LaCN₂F in #63
functional: SCAN
remark: doubtful: it includes the strain energy of another functional's geometry
heat of formation: -1.97 eV atom⁻¹

SnGe3C2 in Cm, at 8 GPa
functional: r²SCAN
density of states N(E) averaged over approximately E_F ± 0.2 eV: 0.238 states/eV per atom

BaTeSe₂ in #99, -2% biaxial strain in the (001) plane
functional: HSE03
remark: doubtful: the k-mesh, or the interpolation on it, may be too coarse
density of states N(E) averaged over approximately E_F ± 0.2 eV: 0.163 states/eV per atom

Ga₆P₂As₃Sb in #115, +3% biaxial strain in the (001) plane, other dimensions held
functional: HSE06
average nearest-neighbor distance ⟨d_NN⟩: 2.494 angstrom
min. Sb–1NN distance: 2.634 angstrom
maximum distance from Sb to its first-shell neighbors: 2.634 angstrom

Ag₂YLa in #225
functional: PET-OMat-S (machine-learned potential)
compression modulus: 56 GPa

Sc2TiNbO7 in Cm
functional: TPSS
remark: doubtful: a missing or small moment may come from starting with too little spin, or none
density of states N(E) averaged over approximately E_F ± 0.4 eV: 0.337 states/eV per atom

InTaO4 in Cmmm
functional: r²SCAN
cell length a: 6.765 angstrom
unit-cell parameter b: 6.990 angstrom
unit-cell parameter c: 3.151 angstrom
crystal density: 8.019 g/cm³
average nearest-neighbor distance ⟨d_NN⟩: 2.008 angstrom
min. Ta–1NN distance: 1.959 angstrom

Rh₃NiSi₈ in #221
functional: PET-OMAD-S (machine-learned potential)
mean atomic volume: 14.4 Å³/atom

ScY₃O₆ in #148
functional: GGA-PBEsol
mean atomic volume: 13.9 Å³/atom

AlBP₂ in #156, at 3 GPa
functional: HSE12
mean atomic volume: 15.4 Å³/atom

BaSiClF₅ in #107
functional: r²SCAN
average electronic part of the relative permittivity: 1.937
n_avg (long-wavelength limit, mean over directions): 1.392
extraordinary minus ordinary refractive index: 0.064

monoclinic Lu₂O₃ in #12
functional: GGA-PBEsol
lowest optical-branch frequency at the BZ center (negative for an imaginary mode): 63.51 cm⁻¹

In₄PAs₂Sb in #82
functional: PET-OMAD-S (machine-learned potential)
compression modulus: 53 GPa

ZrV₂S₅Te in #156
functional: LDA
total magnetic moment per atom: 0.15 μB/atom

Ga₂InScN₄ in #156, at 1.5 GPa
functional: r²SCAN
mean atomic volume: 13.1 Å³/atom

CoCd₄ in #87, +2.25% biaxial strain in the (001) plane
functional: PET-OMat-S (machine-learned potential)
strain energy per atom: 2.022 meV per atom
direction-averaged in-plane stress σ_ip (positive for tension): 0.452 GPa

NbScAs in #129
functional: GGA-PBEsol
remark: without LO-TO splitting
highest Γ-point phonon frequency: 285 cm⁻¹

TaNiCo4 in F-43m
functional: EAM (force field)
lowest optical-branch frequency at the BZ center (negative for an imaginary mode): -54.51 cm⁻¹

Zn₄AuZr in #191
functional: PET-OMAD-S (machine-learned potential)
remark: without LO-TO splitting
highest Γ-point phonon frequency: 228 cm⁻¹

AuTi₃ in #139, on the lattice of Ti3Cu
functional: optB88-vdW
density of states N(E) averaged over approximately E_F ± 0.2 eV: 1.337 states/eV per atom

HfHgCl₆ in #148
functional: SevenNet-0+D3(BJ) (machine-learned potential)
heat of formation: -1.52 eV atom⁻¹

Pd₄NiCoFe₂P₄ in #121, +6.75% shear strain between [100] and [001]
functional: r²SCAN
density of states N(E) averaged over approximately E_F ± 0.4 eV: 0.356 states/eV per atom
strain energy per atom: 7.995 meV per atom
shear stress: 3.155 GPa

Nb4PdAg in Cmmm
functional: GGA-PBEsol
compression modulus: 185 GPa

Au₄La in #139
functional: PET-OMat-S (machine-learned potential)
elastic constant C44: 9.52 GPa
Poisson's ratio from the Hill-averaged bulk and shear moduli: 0.434
longitudinal wave speed c_L in a polycrystal: 2.850 km/s
isotropic aggregate V_S: 0.975 km/s
θ_D^el: 117.6 K

La2MnCoSi6 in Amm2
functional: r2SCAN+rVV10
heat of formation: -0.53 eV atom⁻¹

bromellite (BeO)
functional: HSE06+BSE
lowest direct exciton binding energy: 0.664 eV
first bright exciton energy E_X: 8.911 eV
index of refraction at 589 nm (excitons included): 1.792
measured: exciton binding energy = 175 meV (wurtzite), refractive index = 1.72 (hexagonal, at 589 nm)

Al₄SrBaO₈ in #1
functional: r²SCAN
mean atomic volume: 14.4 Å³/atom

Ni₄Ru in #166
functional: GGA-PBEsol
lowest optical-branch frequency at the BZ center (negative for an imaginary mode): 85.99 cm⁻¹

CrAuO₂ in #63
functional: SOGGA
average electron effective mass: 0.96 m0

CdMgS₂ in #166
functional: HSE06
heat of formation: -0.86 eV atom⁻¹

CH₄ in #217, at 0.5 GPa
functional: vdW-DF3-opt2
remark: without LO-TO splitting
highest Γ-point phonon frequency: 3085 cm⁻¹

GaCoFeV in #216, -1.6% biaxial strain in the (001) plane
functional: GGA-PBEsol
density of states N(E) averaged over approximately E_F ± 0.2 eV: 0.817 states/eV per atom
Fermi velocity averaged over the Fermi surface: 1.463 10⁵ m/s
spin polarization P close to the Fermi level: 71.65 %
largest local magnetic moment (spin contribution): 0.529 Bohr magnetons
strain energy per atom: 2.248 meV per atom
direction-averaged in-plane stress σ_ip (positive for tension): -1.941 GPa